Simulation summary

We ran MACE-MPA-0 (machine-learned potential) on YAg₂GaSi [Cmcm, No. 63] and found that its polycrystalline shear modulus in the Voigt-Reuss-Hill approximation is 37.37 GPa, its polycrystalline Young's modulus (Hill) is 97.21 GPa, its highest Gamma-point phonon wavenumber of the calculated cell is 331.0 cm⁻¹, its energy of mixing ΔE_mix (reference states: YAg₂Si₂ and YAg₂Ga₂, both in space group I4/mmm) is 0.551 meV atom⁻¹, its Poisson's ratio (Hill) is 0.300 and its aggregate compressional wave velocity V_P is 4.359 km s⁻¹.